First-principles data

Within optB88-vdW//r2SCAN+rVV10, the reaction O-[C4H12NSi]* + Ta(NMe2)5 → O-Ta(NMe2)4* + [C4H12NSi]NMe2 (Ta(NMe2)5 = pentakis(dimethylamido)tantalum) at a full inhibitor layer of bis(dimethylamino)dimethylsilane (bound by SiMe2(NMe2)2 + H* → SiC4H12N* + C2H7N; 2.1 per nm²) on amorphous SiO2 with 4.1×10¹⁴ OH/cm² (in-plane cell area 1.45 nm²) (remark: not checked against measurements; a higher saddle may lie on the way; an unconfirmed saddle; one patch of a glass that a learned potential made; the slab has a lower form) is found to have a transition-state energy (relative to the separated reactants) of 2.13 eV and an activation barrier (from the adsorbed state) of 3.28 eV.